(101) surface of α-cristobalite SiO2 with 4.9 Q³ silanols/nm², band of the C-C stretch of CH bonded to two C (mixed with the bend of CH bonded to two C; the 3rd highest in wavenumber of 4 such; one mode per cell) at the reacting site after the step O-H* + SiPh(OMe)3 → O-SiPh(OMe)2* + MeOH, simulation cell of 1.6 nm² by rev-vdW-DF2 (remark: not checked against measurements; the product may have lower forms) => infrared intensity I⊥ (per cell, field perpendicular to the surface plane) 1.1 km/mol